| Compound | Symmetry | System | Theory | Relaxation volume (216-site supercell) [Å³] | Distance from the defect atom to the nearest Sc atom [Å] | Bader charge of the Ar defect atom [e] |
|---|---|---|---|---|---|---|
| ScAl3 | Pm-3m | Ar_Al | r2SCAN | 18.3 | 2.94 | -0.29 |